When the band of the symmetric N-H stretch of NH2 bonded to Si (one mode per cell) at the reacting site before the step N-HfCl3* + N2H4 → N-HfCl2(NHNH2)* + HCl (earlier: HfCl4 binds at N-H and loses Cl as HCl) on β-Si3N4(0001) with 6.0 NH2 and 6.0 NH per nm² (1.5 nm² cell) is calculated with PBEsol (remark: not checked against measurements; rough, from few k-points), the I_IR per cell (in-plane, x + y) is 7.4 km/mol.
When the gas-phase reaction Hf(CH3)2Cp2 + HOSiH2OSiH2OH → Hf(OSiH2OSiH2OH)(CH3)2Cp + CpH (second reactant: a molecular model of a pair of neighbouring silanols; surface modeled: silica) is calculated with ωB97X-D3(BJ), the H-O distance (shorter reacting bond in the second reactant) is 0.96 Å, the H-O Mayer bond order (shorter reacting bond in the second reactant) is 0.94 and the H-O distance (longer reacting bond in the second reactant) is 0.97 Å.
We ran HSE06//r2SCAN+rVV10 on the reaction O(surface) + 2 HF(g) → 2 F(surface) + H2O(g) on fluorinated anatase-phase TiO2(001) with 4.7 nm⁻² of terminal F, after replacing 1.6 nm⁻² O by 2 F each (A = 1.28 nm² per surface cell) (remark: not checked against measurements; a rebuilt layer, which a real surface needn't reach) and found that its mean reaction energy between zero coverage and this coverage is -1.13 eV and its incremental reaction energy, averaged from 0.8 per nm² up to this coverage is -1.11 eV.
We ran rev-vdW-DF2 on the band of the C-C stretch of CH bonded to two C and Ru (mixed with the bend of CH bonded to two C and Ru; the 3rd highest in wavenumber of 3 such; one mode per cell) at the reacting site before the step C5H5* → C5H4* + H* (earlier: Cp is adsorbed alone) on bare Ru(0001) (1.0 nm² cell) and found that its average length of the bonds undergoing the stretching vibration is 1.471 Å.
When TiAl (space group P4/mmm) (L10 structure, in tension along [101], other stresses relaxed) is calculated with r²SCAN (remark: run without spin, though a magnetic state lies lower at the highest stress), the volume change at 1% tensile strain is 0.6 %, the volume change at 2.5% tensile strain is 1.4 %, the volume change at 5% tensile strain is 2.5 %, the volume change at 7.5% tensile strain is 3.6 %, the volume change at 10% tensile strain is 4.6 % and the volume change at 12.5% tensile strain is 5.3 %.
When the reaction O-Si(NMe2)3* + NH3 → O-Si(NH2)(NMe2)2* + HNMe2 (co-reactant's ligand exchange; following O-H* + Si(NMe2)4 → O-Si(NMe2)3* + HNMe2; the grafted Si is bonded to one O of the surface) on SiO2(101) (α-cristobalite, 4.9 single silanols/nm²) (lateral cell size 1.63 nm²) is calculated with HSE06-D3(BJ)//r2SCAN+rVV10 with a ωB97M-V cluster correction (remark: r2SCAN+rVV10 missed its lab check on barriers; a higher saddle may lie on the way), the activation energy from the adsorbed state is 1.49 eV, the barrier height measured from the separated reactants is 0.89 eV and the reverse activation energy relative to the adsorbed products is 1.43 eV.
We ran r²SCAN on an In atom (bonded to 5 O at 2.06 to 2.47 Å) in non-crystalline In–Ga–Zn oxide with [In]:[Ga]:[Zn] = 3:2:1 (pristine, quenched model 8) (remark: such values missed their lab check, which had only other elements; a learned potential made the glass) and found that its C_Q(¹¹⁵In) is -126 MHz and its asymmetry parameter of the nuclear quadrupole interaction is 0.20.
We ran r²SCAN on a free-standing 0.85 nm diameter [2-1-10] nanowire of Al3Ir (space group P63/mmc) (16 atoms per repeat, as Al12Ir4, 300 K, current along the wire) (remark: not checked against measurements; partly reconstructed from the ideal cut) and found that its ballistic Landauer conductance is 3.30 G₀, its ballistic electrical conductance divided by cross-section area is 0.447 ×10¹⁵ S/m², its per-area ballistic conductance ratio (G/A)/(G/A)_bulk is 1.90 and its relative conductivity σ/σ_bulk (constant-τ approximation, same τ for both) is 2.21.
When TiB2 (space group #191) (AlB2-type phase, under pure shear stress on (0001) along [2-1-10]) is calculated with PBEsol, the shear stress based on instantaneous area at a shear strain γ of 21% is 44.3 GPa, the shear stress based on instantaneous area at a shear strain γ of 24.5% is 47.1 GPa, the shear stress based on instantaneous area at a shear strain γ of 28% is 48.5 GPa, the shear stress based on instantaneous area at a shear strain γ of 31.5% is 48.3 GPa and the shear stress based on instantaneous area at a shear strain γ of 35% is 47.2 GPa.
We ran HSE06 on the Si_Hf-W_Hf complex in baddeleyite-type HfO2 (most stable configuration of each charge state) (remark: the supercell may bias an open shell's anisotropy; its two charges lie on unlike sites or axes; it may have changed its form; not checked against measurements) and found that its Fermi level above E_V at which the stable charge state changes between +1 and 0, with -2% biaxial strain in the (001) plane is 3.759 eV.
We ran HSE06 on an N vacancy with added 2 H near the interface of Al2O3 on GaN(0001) (6.2 Å into the GaN from interface 2, the N face, (000-1), of GaN against Al2O3) (remark: one site in one model; the passivant doesn't stay bonded at the defect) and found that its net spin polarization N↑ − N↓ in charge state +3 is 0.00 μB.
When the N_O-Na_Zn complex in wurtzite ZnO (space group #186) (trigonal C_3v center, charge q = -1) is calculated with RPBE at r2SCAN's lattice, the average distance between the defect N atom and 3 neighboring Zn atoms is 1.911 Å.
When Cl bound to the Ti vacancy in RuTi (space group #221) is calculated with r2SCAN+rVV10 on rescaled r2SCAN geometries (remark: not checked against measurements), the log10 of the vacancy-to-host-atom ratio at which half of the chlorine is trapped at 100 °C is -61.7, the log10 of the vacancy-to-host-atom ratio at which half of the chlorine is trapped at 400 °C is -34.9 and the log10 of the vacancy-to-host-atom ratio at which half of the chlorine is trapped at 800 °C is -22.5.
We ran r²SCAN on interstitial Sn (Sn_i) diffusion in TaB2 (space group #191) and found that its Q_B(Sn, TS) from Bader charge analysis is 0.43 e, its transition-state tin magnetic moment is 0 μB, its defect relaxation volume in the saddle-point configuration is 34.1 Å³, its minimum Sn-B distance at the transition state is 2.31 Å and its minimum Sn-Ta distance at the transition state is 2.57 Å.
When the recoil ejection of AlBr from the surface of initially clean Al(111) with 3.6 Br atoms added per nm² (kick along the outward normal to the group AlBr as a whole with ligands that it shared with its neighbours, which has 9 Al-Al and 1 Br-Al bonds to the surface and whose Al lies 2.66 Å below the highest atom, 0.83 nm² cell at 0 K) is calculated with r2SCAN+rVV10 on r2SCAN geometries (remark: the same calculation in r2SCAN missed its lab check on differences between elements' cohesive energies), the ΔE for removal of neutral AlBr to infinity (all atoms frozen) is 3.02 eV.
When a free-standing rutile (P42/mnm) TiO2(110) slab with 6 cation layers (p(2×1), clean surfaces, 1 Y on Ti sites plus 1 H interstitial per 38 Å², dopants in the top cation layer) is calculated with one-shot HSE06 on r2SCAN+rVV10 orbitals and geometries (remark: not checked against measurements; one-shot gaps come out too wide in this compound; the k-mesh can miss a band edge), the electron affinity (EA) at the face closest to the dopants is 3.13 eV, the electron affinity E_ea of the film face away from the dopants is 4.38 eV and the calculated E_g (counting any surface states) is 3.94 eV.